First-principles data

Q: What does optB88-vdW give for a sheet of PtTe2 (+1% biaxial strain in its plane)?
A: The computed band gap is 0.75 eV.